DFT results

Calculations on the elementary step Ru(acac)(CO)* → Ru(CO)* + acac* over Ru(101̄5) (acac: acetylacetonate) with harmonic transition-state theory on RPBE//rev-vdW-DF2 (remark: the barrier may be too low, as DFT didn't follow the whole path) yield a log10 of the forward rate constant in s⁻¹ at 200 °C of 8.1, a log10 of the forward rate constant in s⁻¹ at 300 °C of 8.9, a log10 of the forward rate constant in s⁻¹ at 400 °C of 9.4 and a log₁₀(k_−1/s⁻¹), reverse step, per site with θ = 1 for each reacting adsorbate, T = 300 °C of 6.1.